First-principles data

compound, space group, system, theory, remark, result
ordered Hf₀.₅Zr₀.₅O₂, "Pc, monoclinic", "complex formed by Hf-site Al and Hf-site Ta, alloy with ordered site occupancies, energetically preferred defect structure taken separately for each charge", HSE06, the supercell may bias an open shell's anisotropy; not checked against measurements, "change in formation energy at a hydrostatic volume change of -1.5% (charge -1, Fermi level at the valence band top) -82 meV; change in formation energy at a hydrostatic volume change of +1.5% (charge -1, Fermi level at the valence band top) 68 meV; change in formation energy at +2% biaxial strain in the (001) plane (charge -1, Fermi level at the valence band top) 9 meV; change in formation energy at -1% strain under uniaxial stress along [100] (charge -1, Fermi level at the valence band top) -23 meV; change in formation energy at +1% strain under uniaxial stress along [100] (charge -1, Fermi level at the valence band top) 2 meV"
the reaction ZrI4(g) + 4/3 Si3H8(g) → ZrSi2(s) + 2 SiI2(g) + 16/3 H2(g), -, -, optB88-vdW//rev-vdW-DF2, "this method missed its lab check, putting depositions too far uphill", electronic reaction energy 2.70 eV; reaction free energy with each gas at 1 bar (200 °C) -0.22 eV; reaction free energy with each gas at 1 bar (300 °C) -0.76 eV; reaction free energy with each gas at 1 bar (400 °C) -1.31 eV